Computed values

1. tetragonal Ti4CrWGa4 (space group P4/m): DFT (LDA) density of states within about 0.4 eV of the Fermi level 0.685 states/eV per atom, spin polarisation near the Fermi level -18.68 %, largest spin moment on one atom 2.470 μB
2. Mo2CoNi (space group Pmm2): DFT-r2SCAN lattice constant a 2.616 Å, lattice constant b 4.230 Å, lattice constant c 4.608 Å, density 10.08 g/cm³, mean distance to the nearest neighbour 2.577 Å, mean distance from Ni to its 12 nearest neighbours 2.613 Å
3. tetragonal Ti4Fe3Ir (space group P4/mmm): DFT (LDA) bulk modulus 232 GPa
4. Rb2Zn2AsP (space group P-3m1), 2 + 2 superlattice: DFT-HSE06 theoretical band gap 1.08 eV
5. orthorhombic TaMoRu2Si2 (space group Pmm2), (1+1) SL: mBEEF volume 14.0 Å³/atom
6. half-Heusler YbPtSb: LAK density of states within about 0.4 eV of the Fermi level 0.644 states/eV per atom
7. LaRu2AsSi (space group I4mm): DFT-PBEsol theoretical band gap 0.00 eV
8. Ta2Pd (space group P4/nmm): AM05 (remark: doubtful: it includes the strain energy of another functional's geometry) formation energy -0.26 eV/atom
9. cubic SrTiO3 (space group Pm-3m): HSE06+BSE median energy of the optical transitions 5.830 eV
10. TaVNi6 (space group P21/m), 2 + 2 superlattice: DFT-PBEsol density of states within about 0.4 eV of the Fermi level 0.754 states/eV per atom
11. orthorhombic LaCuHg2 (space group Cmcm): PET-MAD-S 1.6 (machine-learned potential) formation energy -0.29 eV/atom
12. orthorhombic InGaAl2Sb4 (space group P222): OFR2 (remark: doubtful: it includes the strain energy of another functional's geometry) formation energy 0.03 eV/atom
13. TaCoNiAl (space group P3m1), 3 + 3 superlattice: EAM (force field) shear modulus (Hill average) 21.29 GPa, Young's modulus (Hill average) 60.61 GPa, Poisson's ratio (Hill average) 0.423, longitudinal speed of sound in a polycrystal 4.030 km/s, transverse speed of sound in a polycrystal 1.470 km/s, elastic Debye temperature 207.6 K
14. orthorhombic TiGe (space group Pnma): DFT-r2SCAN formation energy -0.64 eV/atom
15. orthorhombic Ba2TaNbO6 (space group Pmma), (2+2) SL: DFT-PBEsol volume 13.6 Å³/atom
16. tetragonal ScInN2 (space group P-421m), (2+2) SL: GAM onset of strong absorption (10 per μm) 2.671 eV, reflectance at 589 nm 23.91 %, refractive index at 589 nm 2.904, extinction coefficient at 589 nm 0.163, refractive index at 193 nm 1.683, extinction coefficient at 193 nm 2.025
17. VPdPt4 (space group C2/m): DFT-HSE06 formation energy -0.34 eV/atom
18. trigonal LaCeCu2Si2 (space group P-3m1), (1+1) SL: DFT-PBEsol formation energy -0.58 eV/atom
19. chalcopyrite CuBSe2 (space group I-42d): GW (G₀W₀@r2SCAN) onset of strong absorption (10 per μm) 3.072 eV, reflectance at 589 nm 27.22 %, refractive index at 589 nm 3.182, extinction coefficient at 589 nm 0.000, refractive index at 193 nm 2.679, extinction coefficient at 193 nm 1.541
20. MoAs (space group P-6m2): MACE-MPA-0 (machine-learned potential) formation energy -0.20 eV/atom
21. Ba2Sr3Pd (space group Immm): DFT-PBEsol density of states within about 0.4 eV of the Fermi level 1.042 states/eV per atom
22. tetragonal LaAg2Al2 (space group I4/mmm): DFT-PBEsol theoretical band gap 0.00 eV
23. cubic BaSrGaNbO6 (space group F-43m), (1+1) SL: DFT-HSE06 volume 12.6 Å³/atom
24. monoclinic MgZn3Hg2Te2Se4 (space group Cm): DFT-HSE06 theoretical band gap 1.18 eV
25. Te2Se, sheet, bilayer, parallel stacking, Te over Se: HSE06+D3 theoretical smallest direct gap 0.892 eV, binding energy of the two layers 0.161 J/m²
26. wolframite-type InVO4 (space group P2/c): BEEF-vdW formation energy -2.00 eV/atom
27. rhombohedral CrGeO2 (space group R-3m): DFT-r2SCAN volume 11.9 Å³/atom
28. ReTe2 (space group P63/mmc): RPA@r2SCAN formation energy 0.15 eV/atom
29. trigonal Hf6CN (space group P312): DFT (LDA) density of states within about 0.4 eV of the Fermi level 0.720 states/eV per atom
30. rhombohedral CsK2Au3As2 (space group R-3m): DFT-r2SCAN electron effective mass 0.25 m_e
31. orthorhombic CoRhIn4 (space group Pmmm), (2+2) SL: WC density of states within about 0.4 eV of the Fermi level 0.594 states/eV per atom
32. tetragonal YErPd2As2P2 (space group P4mm), (1+1) SL: MACE-MPA-0 (machine-learned potential) highest zone-centre vibration of the computed cell 236.7 cm⁻¹